First-principles data

harmonic transition-state theory on rev-vdW-DF2 gives Ni(iPr-amd)2* → Ni(CH3CH(CH3)NC(CH3)NC(CH3)CH3)(iPr-amd)* + H* on Al/Ni-terminated NiAl(110) precovered with 2.4 CH3 per nm² (1.64 nm² cell, iPr-amd: N,N'-diisopropylacetamidinate) (remark: this method missed its lab check on clean surfaces' barriers; the barrier may be far too high, as the path may not begin at the reactant's lowest pose; the surface itself rearranges; any barrier to entering the layer is left out; may be too fast, as any rise to the separated fragments isn't counted) a log10 of the reaction probability per collision from the gas (300 °C, if the layer doesn't block it) of 0.0.